First-principles data

Q: What does r²SCAN+rVV10 give for a-Ge16Te42Se29S13 (remark: a learned potential made the glass)?
A: The harmonic phonon specific heat at 500 K is 0.265 J g⁻¹ K⁻¹ and the harmonic phonon specific heat at 600 K is 0.267 J g⁻¹ K⁻¹.

Task: estimate the r²SCAN+rVV10 result for amorphous Si60B21Al19 oxide (remark: a learned potential made the glass; the cells have voids).
Answer: harmonic phonon specific heat at 500 K 1.02 J g⁻¹ K⁻¹ and harmonic phonon specific heat at 600 K 1.09 J g⁻¹ K⁻¹

Q: What does r²SCAN+rVV10 give for a-Ge22Sb10Te29Se39 (remark: a learned potential made the glass)?
A: The harmonic phonon specific heat at 500 K is 0.256 J g⁻¹ K⁻¹ and the harmonic phonon specific heat at 600 K is 0.257 J g⁻¹ K⁻¹.

Task: estimate the r²SCAN+rVV10 result for amorphous Hf62La25Zr13 oxynitride with 31% N (remark: a learned potential made the glass).
Answer: harmonic phonon specific heat at 100 K 0.128 J g⁻¹ K⁻¹, harmonic phonon specific heat at 150 K 0.184 J g⁻¹ K⁻¹, harmonic phonon specific heat at 200 K 0.227 J g⁻¹ K⁻¹, harmonic phonon specific heat at 250 K 0.258 J g⁻¹ K⁻¹, harmonic phonon specific heat at 300 K 0.280 J g⁻¹ K⁻¹ and harmonic phonon specific heat at 400 K 0.309 J g⁻¹ K⁻¹

Task: estimate the DFT (r2SCAN) result for a-Ta61Zr26N13 (remark: a learned potential made the glass; some cells are partly ordered).
Answer: harmonic phonon specific heat at 100 K 0.120 J g⁻¹ K⁻¹, harmonic phonon specific heat at 150 K 0.143 J g⁻¹ K⁻¹, harmonic phonon specific heat at 200 K 0.156 J g⁻¹ K⁻¹, harmonic phonon specific heat at 250 K 0.164 J g⁻¹ K⁻¹, harmonic phonon specific heat at 300 K 0.169 J g⁻¹ K⁻¹ and harmonic phonon specific heat at 400 K 0.175 J g⁻¹ K⁻¹

Q: What does r²SCAN+rVV10 give for amorphous Si84Ba6Al5B5 oxynitride with 80% N (remark: a learned potential made the glass)?
A: The harmonic phonon specific heat at 500 K is 0.859 J g⁻¹ K⁻¹ and the harmonic phonon specific heat at 600 K is 0.920 J g⁻¹ K⁻¹.

Task: estimate the r²SCAN+rVV10 result for amorphous 62.1SiO2·24.2B2O3·13.7GeO2 (remark: a learned potential made the glass; the cells have voids).
Answer: harmonic phonon specific heat at 100 K 0.277 J g⁻¹ K⁻¹, harmonic phonon specific heat at 150 K 0.415 J g⁻¹ K⁻¹, harmonic phonon specific heat at 200 K 0.533 J g⁻¹ K⁻¹, harmonic phonon specific heat at 250 K 0.636 J g⁻¹ K⁻¹, harmonic phonon specific heat at 300 K 0.724 J g⁻¹ K⁻¹ and harmonic phonon specific heat at 400 K 0.863 J g⁻¹ K⁻¹

Q: What does DFT (r2SCAN) give for a-W50Si11N39 (remark: a learned potential made the glass)?
A: The harmonic phonon specific heat at 500 K is 0.224 J g⁻¹ K⁻¹ and the harmonic phonon specific heat at 600 K is 0.231 J g⁻¹ K⁻¹.